Relaxed structures from a DFT study of the etch step (*N)2SiF2 + H(g) → (*N)SiF2• + *NH (H• breaking the Si-N back bond, from the N side; once the site has reacted with 1 HF; the site also has a dative bond to *NH2) on β-Si3N4(0001) with 6.0 NH2 and 6.0 NH per nm²

They can include metastable forms and reference structures, such as a clean host or a free molecule. Learned potentials proposed many of the starting structures, and made any amorphous part.

A slab (F2H45N68Si45, net moment 1 μB), relaxed in r2SCAN+rVV10 with the first 60 atoms held:
160
Lattice="13.1581 0 0 -6.5791 11.3953 0 0 0 22.5" pbc="T T F"
H 10.907 0.976 6
H 6.859 1.361 6
H 1.971 1.461 6
H 4.328 4.775 6
H 0.28 5.159 6
H 8.55 5.26 6
H -2.251 8.573 6
H 6.859 8.958 6
H 1.971 9.058 6
H 4.546 1.866 6.36
H -0.657 2.727 6.36
H 9.269 3.005 6.359
H -2.033 5.664 6.36
H 5.922 6.525 6.36
H 2.689 6.803 6.359
H 4.546 9.463 6.36
H -0.657 10.323 6.36
H -3.89 10.602 6.359
N 8.772 0 7.197
Si 10.487 0.212 7.197
Si 7.731 1.379 7.197
Si 1.52 2.207 7.197
N -0.203 2.392 7.197
N 4.609 2.426 7.197
N 8.752 2.779 7.197
N 2.193 3.798 7.197
Si 3.908 4.011 7.197
Si 1.152 5.177 7.197
Si 8.099 6.006 7.197
N -1.97 6.225 7.197
N 6.376 6.191 7.197
N 2.173 6.577 7.197
N -4.386 7.597 7.197
Si -2.672 7.809 7.197
Si 7.731 8.975 7.197
Si 1.52 9.804 7.197
N -0.203 9.989 7.197
N 4.609 10.023 7.197
N -4.406 10.375 7.197
N 4.386 0 8.649
N 10.985 1.02 8.649
N 1.97 1.372 8.649
N 6.783 1.406 8.649
Si 5.059 1.591 8.649
Si -1.152 2.42 8.649
Si 9.251 3.586 8.649
N -2.193 3.799 8.649
N 4.406 4.818 8.649
N 0.203 5.205 8.649
N 8.549 5.171 8.649
Si -1.52 5.389 8.649
Si 5.427 6.218 8.649
Si 2.672 7.384 8.649
N 4.386 7.597 8.649
N -2.173 8.617 8.649
N 1.97 8.969 8.649
N 6.782 9.003 8.649
Si 5.059 9.188 8.649
Si -1.152 10.017 8.649
Si -3.908 11.183 8.649
Si 10.495 0.191 10.097
Si 7.745 1.373 10.093
Si 1.517 2.196 10.147
N -0.217 2.398 10.088
N 4.628 2.419 10.093
N 8.761 2.783 10.094
N 2.196 3.789 10.113
Si 3.909 4 10.098
Si 1.165 5.172 10.096
Si 8.082 6.014 10.097
N -1.949 6.224 10.093
N 6.359 6.191 10.095
N 2.171 6.588 10.092
N -4.385 7.6 10.123
Si -2.666 7.806 10.105
Si 7.741 8.99 10.1
Si 1.501 9.795 10.104
N -0.224 9.987 10.1
N 4.623 10.007 10.098
N -4.396 10.394 10.107
N 2.202 11.382 10.121
N 6.815 1.375 11.542
Si -1.206 2.426 11.486
Si 9.234 3.614 11.542
N 4.377 4.821 11.541
Si -1.488 5.396 11.545
N 10.995 0.996 11.563
N 1.92 1.391 11.619
Si 5.102 1.605 11.552
N 10.95 3.817 11.617
N 0.225 5.161 11.552
N 8.532 5.185 11.551
Si 5.406 6.198 11.553
Si 2.658 7.382 11.559
N -2.188 8.614 11.563
N 1.946 8.961 11.558
N 6.79 8.992 11.55
Si 5.073 9.169 11.553
Si -1.176 10.017 11.562
Si -3.92 11.241 11.56
N 4.384 0.02 11.662
N 4.378 7.591 11.654
N 4.745 2.543 12.926
N 8.743 2.727 12.918
N 6.416 6.19 12.935
N -1.991 6.267 12.919
N 2.163 6.495 12.937
N -0.166 10.013 12.946
N 4.576 10.034 12.945
N -4.48 10.336 12.939
Si 10.466 0.193 13.019
Si 7.727 1.359 13.013
N -0.241 2.467 12.953
Si 3.895 4.018 13.007
Si 1.182 5.099 13.012
Si 8.111 6.005 13.015
Si -2.677 7.825 13.037
Si 7.699 8.921 13.019
Si 1.529 9.794 13.017
N 2.202 3.719 13.164
N -4.383 7.591 13.166
N 2.189 11.387 13.155
Si 1.571 2.075 13.323
H 0.871 0.216 13.412
H -0.402 3.371 13.434
H -0.769 1.849 13.606
H 2.917 6.461 13.625
H 6.056 6.828 13.642
H 4.136 9.397 13.611
H -0.498 10.697 13.624
H 4.423 1.912 13.651
H -2.271 5.641 13.668
H 9.202 3.064 13.754
H -3.933 10.57 13.758
F 2.835 1.215 14.013
N 11.087 0.953 14.445
N 4.279 4.938 14.425
N 0.145 4.998 14.388
N 8.635 5.172 14.449
N 6.723 8.838 14.435
N 2.111 8.973 14.418
N 6.787 1.297 14.459
N -2.199 8.54 14.518
H 5.251 5.113 14.629
H 1.797 8.027 14.579
H -1.285 8.959 14.586
H 6.045 9.565 14.597
H 6.167 2.058 14.683
H -0.428 5.783 14.654
H 8.045 4.416 14.769
F 0.991 2.176 14.923
H 11.792 0.483 14.995
H 10.531 1.565 15.02
H -2.873 9 15.106
H 0.513 4.484 15.177
H 3.777 4.634 15.249
H 8.831 5.799 15.219
H 7.267 0.942 15.274
H 7.207 8.576 15.281
H 2.106 9.517 15.27
